At the rev-vdW-DF2 on r2SCAN+rVV10 geometries level, one Ca atom on a free-standing 1H-WS2 sheet with an isolated W vacancy (remark: not checked against measurements; a trap on the path costs more to leave; leaving the opening costs more) shows an energy barrier for passing through the monolayer from the landing site of 0.58 eV.

According to r2SCAN meta-GGA, C incorporated on the O sublattice in α-quartz silicon(IV) oxide (P3_221) (charge 0, C1 symmetry, atom: the defect's C, with 2 Si as neighbours) has a largest wavenumber from the one-atom partial Hessian (rest of the lattice frozen) of 1000 1/cm, a single-atom vibrational frequency along the axis of intermediate stiffness with all other atoms frozen of 454 1/cm and an Einstein wavenumber along the softest principal axis (all other atoms fixed) of 319 1/cm.

At the B2GP-PLYP-D3(BJ)//ωB97X-D3(BJ) level, the gas-phase dissociation AuCl(C2H4) → Au(C2H4) + Cl (remark: not checked against measurements) shows a bond dissociation energy at 0 K of 4.47 eV.

At the optB88-vdW//rev-vdW-DF2 level, the reaction MoOF* → MoF* + O* on Mo(111) (remark: this method puts whole depositions too far uphill) shows a reaction energy at infinite separation of the adsorbed species of 0.17 eV.

According to harmonic transition-state theory on r2SCAN+rVV10//rev-vdW-DF2, the reaction Ru(cymene)(chd)* + O* → Ru(cyclo[C(CH(CH2)(CH3))CHCHC(CH3)CHCH])(chd)* + OH* on Ru(10-15) (chd: 1,3-cyclohexadiene, cymene: p-cymene) (remark: the same calculation in rev-vdW-DF2 missed its lab check on barriers; close to its periodic image, so may depend on the cell's size; the barrier may be far too high, as the path may not begin at the reactant's lowest pose) has a log10 of the site-normalized forward rate constant in s⁻¹ at unit coverages, 200 °C of -7.2, a log10 of the site-normalized forward rate constant in s⁻¹ at unit coverages, 300 °C of -3.7, a log10 of the site-normalized forward rate constant in s⁻¹ at unit coverages, 400 °C of -1.2 and a 300 °C reverse rate constant per site at unit coverages, log10(k/s⁻¹) of 0.1.

According to rev-vdW-DF2, a single W atom adsorbed on a suspended h-BN monolayer (remark: not checked against measurements) has a neutral defect formation energy referenced to bcc W of 8.38 eV.

At the DFT (PBEsol) level, Er on In's site in ZnInGaO4 (R3m) (ordered model, neutral) (remark: its small supercell probably lowers the symmetry) shows an on-site force constant of Er along the softest direction of 8.7 eV/Å², an intermediate principal value of the onsite force-constant tensor Φii of the erbium atom of 17.2 eV/Å² and a largest eigenvalue of the on-site force-constant matrix of Er of 17.2 eV/Å².

At the r2SCAN meta-GGA level, lutetium-doped wurtzite AlN (33.3% of cation sites) ((0001) layer under equibiaxial strain of +3%, one Al32Lu16N48 special quasi-random cell, domain-wall-free polarity inversion through the h-BN-like layered structure) (remark: not checked against measurements) shows an activation barrier for ferroelectric switching of 163.9 meV per formula unit, a ΔE between final and initial polarization states, E_final − E_initial, with dopants kept on their original sites of 1.5 meV per formula unit and a ½ΔP on switching, c-axis component of 90.8 μC/cm2.